Cd5 Mg2 S1 Te6 [R3m, rhombohedral], -1.2% equibiaxial strain in (0001) by r²SCAN -> V/N 32.8 Å³/atom
Al1 Ga3 P2 Sb2 [R3m, rhombohedral], constrained to the Ga₃AlAs₂Sb₂ lattice by r²SCAN -> ⟨dNN⟩ 2.497 Å, mean distance d_avg of the 4 nearest atoms from the P site 2.493 Å
B4 Nb1 Ta2 Zr1 [Pmm2, orthorhombic] by r²SCAN -> room-temperature resistivity 16.3 μΩ cm
Ir2 Ni1 [P3̄m1, trigonal], +2% [112̄0] uniaxial strain, lateral dimensions fixed by HSE06 -> lowest zone-centre optic mode frequency (negative when imaginary) 89.83 cm-1
MgMnSe2 [Cm] by PBEsol (remark: not the ground state; without LO-TO splitting) -> ω_max(Γ) 286 cm-1
Ge2 La1 Si1 Ti1 [I4̄m2, tetragonal], constrained to the LaTiAlGe₂ lattice by LDA -> D(E) averaged from about 0.2 eV below to about 0.2 eV above EF 0.938 states/eV per atom
Al1 P1 Si1 [P3m1, trigonal], uniaxial strain ε = -1.5% along [0001] by GW (G₀W₀@r2SCAN) -> computed smallest valence-to-conduction band gap at the same k-point 2.758 eV
C4 Si1 Ti1 V2 [P3m1, trigonal] by HSE06 -> formation energy -0.07 eV atom⁻¹
N4 Nb1 V3 [I4/mmm, tetragonal] by PBEsol -> D(E) averaged from about 0.2 eV below to about 0.2 eV above EF 0.780 states/eV per atom
Cd1 Hg2 Se5 Zn2 [I4̄m2, tetragonal], -1% equibiaxial strain in (001) by PBEsol -> lowest zone-centre optic mode frequency (negative when imaginary) 21.46 cm-1
Ga1 N6 Sc5 [Pmmm, orthorhombic] by revTPSS (remark: doubtful: it includes the strain energy of another functional's geometry) -> formation energy -1.66 eV atom⁻¹
Al1 Au1 Ni1 Ti1 [F4̄3m, cubic] by BEEF-vdW -> D(E) averaged from about 0.2 eV below to about 0.2 eV above EF 0.667 states/eV per atom, average vF 3.623 10⁵ m/s, ħω_p (directional average) 4.200 eV, bulk resistivity × MFP, directional mean 11.62 10⁻¹⁶ Ω m²